First-principles data

We ran DFT (r2SCAN) on a freestanding 1.02 nm thick membrane with (100) surface orientation, made of intermetallic Al3Sc (Pm-3m) (5-atomic-layer slab, Al termination on both surfaces, ordered N overlayer adsorbed on the upper one at a coverage of 6 atoms/nm²) (remark: not checked against measurements) and found that its adsorption energy per N atom relative to ½ N2 (negative = bound, no ZPE) is -1.20 eV.
When a freestanding 1.75 nm thick membrane with (0001) surface orientation, made of molybdenum phosphide (MoP) (P-6m2) (11-atomic-layer slab, Mo termination on both surfaces, ordered N overlayer adsorbed on the upper one at a coverage of 5.5 atoms/nm²) is calculated with PBEsol on rescaled r²SCAN geometries (remark: not checked against measurements), the adsorption energy per N atom relative to ½ N2 (negative = bound, no ZPE) is -2.05 eV.
We ran RPBE on rescaled r²SCAN geometries on a freestanding 1.7 nm thick membrane with (001) surface orientation, made of titanium silicide (TiSi2) (Fddd) (a < b < c, 8 atomic layers thick, ordered N adlayer on the top surface at 5.1 atoms/nm²) (remark: not checked against measurements) and found that its adsorption energy per N atom relative to ½ N2 (negative = bound, no ZPE) is -1.03 eV.
We ran RPBE on rescaled r²SCAN geometries on a freestanding 0.67 nm thick membrane with (110) surface orientation, made of Mo (Im-3m) (slab of 3 atomic layers, ordered N adlayer (7.1 atoms/nm²) on the top surface) (remark: not checked against measurements) and found that its adsorption energy per N atom relative to ½ N2 (negative = bound, no ZPE) is -1.30 eV.